First-principles data

Compound	Space group	Method	Most intense Raman peak [cm^-1]	Percentage contribution of the strongest mode to the total integrated Raman intensity	Absolute Raman efficiency of the dominant peak [×10⁻⁹ per cm per sr]	sum of the scattering efficiencies of all Raman lines [×10⁻⁹ per cm per sr]	⟨ε∞⟩
Rb2NaAl6F21	C2	r²SCAN	445	22	3.1	14	1.87
MgInGaSe4	I-4	r²SCAN+rVV10 and r²SCAN	132	57	3300	5800	6.07